Computed values

At the DD-RSH-CAM level, rhenium replacing aluminum in AlGa$_{3}$P$_{4}$ (space group P-43m) (alloy with ordered site occupancies) shows a d$_{min}$(Re–P), q = 0 of 2.29 Å, a Re dopant offset from the lattice site at q = 0 of 0.01 Å, a d$_{min}$(Re–P), q = -1 of 2.29 Å and a Re dopant offset from the lattice site at q = -1 of 0.12 Å.